Simulation summary

Compound; Symmetry; Case; Theory; Remark; Result
MnAl31O47F; #1; -; r²SCAN; -; energy of formation -3.16 eV/atom
CaSnO3; Pnma; -; r2SCAN+rVV10, averaged at 300 K; -; mean hole mass 3.84 mₑ
MgSi2O5; Pnna; -; r²SCAN; -; "density 2.32 g/cm³; energy above competing phases 46 meV/atom; cohesive energy 6.16 eV/atom"
Ba6Sr20MgO26; #107; -; r²SCAN; -; "density 5.13 g/cm³; energy above competing phases 68 meV/atom; cohesive energy 5.15 eV/atom"
ZrTaSi3S; #63; -; r²SCAN; -; calculated band gap 0.00 eV
Ca3(PO4)2; P21/c; -; HSE06; -; calculated band gap 6.55 eV
Ir3Si; #140; -; r²SCAN; -; volume 13.7 Å³/atom
Bi2ZnV2O9; #36; (100) facet; r2SCAN+rVV10; -; "semilocal ionisation energy 8.30 eV; semilocal electron affinity 7.23 eV"
VCr2B4; #71; -; r²SCAN; -; energy of formation -0.58 eV/atom
samarium dioxycarbonate; #60; -; HSE06; 4f levels left out; calculated band gap 6.04 eV
KSr2VO5; #140; -; r²SCAN; -; energy of formation -2.81 eV/atom
Bi2CuB2O7; P-421m; -; HSE06+D3; -; volume 11.2 Å³/atom
K2BaNi2TeO9; #194; -; r2SCAN+U; -; calculated least direct gap 2.10 eV
Y2NiHfO6; #14; -; r2SCAN+U; -; "shear modulus 77 GPa; Young's modulus 202 GPa"
Hf2Ti4AuC4Cl3; #12; -; PBEsol; -; net moment 0.00 μB/atom
InSb4Te7; #164; -; r2SCAN+rVV10; -; bulk modulus 33 GPa
Na2Er2Hg3; I4/mmm; -; r2SCAN+rVV10; -; bulk modulus 23 GPa
Zn4B6O12Se; #217; -; r²SCAN; -; net moment 0.00 μB/atom
Sr5GdMg6O11N; #2; -; r²SCAN; -; "shear modulus 68 GPa; Young's modulus 170 GPa"
radium nitrate; #11; (101) facet; r2SCAN+rVV10; -; surface energy 0.22 J/m2
CrW2N3; #63; -; r²SCAN; the magnetic order is undecided; net moment 0.00 μB/atom
KLa2Ti6Bi10; Fmmm; -; r2SCAN+rVV10; -; energy of formation -0.53 eV/atom
Mg27Ni8TcO36; P4/mmm; -; r2SCAN+U; -; bulk modulus 176 GPa
BaSi2Se5; #122; -; r²SCAN; -; bulk modulus 28 GPa